Calculated properties

| Compound | Case | Functional | Saddle-point distance R(H···C) of the bond formed in the reaction [Å] | Saddle-point distance R(Al···O) of the bond formed in the reaction [Å] | TS bond length of the scissile O-H bond [Å] | TS bond length of the scissile Al-C bond [Å] | Lower bound on the imaginary frequency of the transition state [cm-1] |
|---|---|---|---|---|---|---|---|
| (101) face of α-cristobalite (SiO2) bearing 4.9 single silanols (≡Si–OH) per square nanometre | reaction Ta-O-H* + AlMe3 → Ta-O-AlMe2* + CH4 (next cycle's ligand exchange; following O-H* + TaCl5 → O-TaCl4* + HCl and then O-TaCl4* + H2O → O-TaCl3(OH)* + HCl and then O-TaCl3(OH)* + H2O → O-TaCl2(OH)2* + HCl and then O-TaCl2(OH)2* + H2O → O-TaCl(OH)3* + HCl and then O-TaCl(OH)3* + H2O → O-Ta(OH)4* + HCl; the grafted Ta is bonded to one O and one OH of the surface), 1.63 nm² cell | r2SCAN+rVV10 | 1.56 | 1.88 | 1.13 | 2.10 | 943 |